Simulation summary

compound	symmetry	case	theory	remark	result
anatase titanium dioxide	-	Pt substituting for Ti, in the growth that favours it most, with chemical potentials relative to the elements of 0 eV for Pt and -7.8 eV for Ti	r2SCAN with HSE06 band edges	not converged with the cell's size; not checked against measurements	formation energy E_f of the defect with charge +4 for a Fermi level at the top of the valence band -2.10 eV
HfZrO4 (HZO)	P-1, No. 2	interstitial W, an ordered alloy, with the pure elements as reservoirs	HSE	a lower state may be missing; a hybrid suits this metal reservoir poorly; not checked against measurements	formation energy E_f of the defect with charge +1 for a Fermi level at the top of the valence band 2.86 eV; formation energy E_f of the defect with charge 0 for a Fermi level at the top of the valence band 7.16 eV
alpha-quartz GeO2	P3121	interstitial Mo, with the pure elements as reservoirs	HSE	a lower state may be missing; a hybrid suits this metal reservoir poorly; not checked against measurements	formation energy E_f of the defect with charge 0 for a Fermi level at the top of the valence band 4.21 eV; formation energy E_f of the defect with charge -1 for a Fermi level at the top of the valence band 9.10 eV; formation energy E_f of the defect with charge -2 for a Fermi level at the top of the valence band 14.27 eV
ZnTe (zinc telluride)	F-43m, No. 216	Ag substituting for Zn, in the growth that favours it most, with chemical potentials relative to the elements of -0.12 eV for Ag and -1.07 eV for Zn	r2SCAN+rVV10 with HSE06 band edges	not checked against measurements	formation energy E_f of the defect with charge 0 for a Fermi level at the top of the valence band 0.90 eV; formation energy E_f of the defect with charge -1 for a Fermi level at the top of the valence band 1.11 eV; formation energy ΔEf with the Fermi level at the center of the bandgap -0.05 eV
A-type lanthanum oxide	-	C substituting for O, on the 1a site with 6 La + 6 O neighbours at a mean 2.94 Å, in the growth that favours it most, with chemical potentials relative to the elements of -0.39 eV for C and -6 eV for O	r2SCAN with HSE06 band edges	not checked against measurements	formation energy E_f of the defect with charge -2 for a Fermi level at the top of the valence band 9.38 eV; formation energy ΔEf with the Fermi level at the center of the bandgap 2.33 eV
rhombohedral barium titanate	-	interstitial Ar, with the pure elements as reservoirs	HSE	a lower state may be missing; not checked against measurements	formation energy E_f of the defect with charge +4 for a Fermi level at the top of the valence band 1.39 eV
monoclinic hafnium oxide	-	Co substituting for Hf, in the growth that favours it most, with chemical potentials relative to the elements of -1.77 eV for Co and -9.21 eV for Hf	r2SCAN with HSE06 band edges	not checked against measurements	formation energy E_f of the defect with charge +1 for a Fermi level at the top of the valence band 2.06 eV; formation energy E_f of the defect with charge 0 for a Fermi level at the top of the valence band 2.84 eV; formation energy E_f of the defect with charge -1 for a Fermi level at the top of the valence band 4.13 eV; formation energy E_f of the defect with charge -2 for a Fermi level at the top of the valence band 6.51 eV; formation energy E_f of the defect with charge -3 for a Fermi level at the top of the valence band 11.87 eV; formation energy ΔEf with the Fermi level at the center of the bandgap 0.82 eV
Al7BN8	Cm, No. 8	Zn substituting for B, an ordered alloy, in the growth that favours it most, with chemical potentials relative to the elements of 0 eV for Zn and -1.72 eV for B	r2SCAN with HSE06 band edges + a polaron self-interaction correction	the host itself is unstable; the chemical potentials are unsure; not converged with the cell's size; not checked against measurements	formation energy E_f of the defect with charge 0 for a Fermi level at the top of the valence band -0.01 eV